Computed values

At the GGA-PBE level, the (010) surface of MoGeSi (space group Cmmm) (16.2 Å film) shows a γ_surf of 1.64 J/m2.